r2SCAN run on rhombohedral IrPt2Cu in R-3m finished: bare plasma frequency ωpl = 6.08 eV, √⟨v_F²⟩ = 4.68 ×10⁵ m/s, interconnect figure of merit ρλ = 7.11 ×10⁻¹⁶ Ω m², lowest Drude plasma frequency = 4.18 eV, maximum plasma frequency = 6.83 eV, ρλ product along the best axis = 5.68 ×10⁻¹⁶ Ω m²
r2SCAN+rVV10 run on rhombohedral Y2SnI2 in R-3m finished: electron eff. mass (ab plane) = 0.24 m_0
r2SCAN+rVV10 run on orthorhombic Ca2ZnBi2 in Ibam finished: R(450 nm) = 47 %, R(550 nm) = 45 %, R(633 nm) = 45 %, R(650 nm) = 45 %
r2SCAN run on monoclinic Al2GeO4(OH)2 in C2/c finished: bulk modulus B0 = 129 GPa